Calculated properties

Within TASK, an O vacancy near the interface of SiO2 on the polar faces of 4H-SiC (3.1 Å into the amorphous SiO2 from interface 1, the Si face, (0001), of 4H-SiC against SiO2) (remark: one site in one model; the same calculation in HSE06 missed its lab check) is found to have a thermodynamic charge-state transition energy (+2/0) measured from the valence band top of 4H-SiC of 0.07 eV.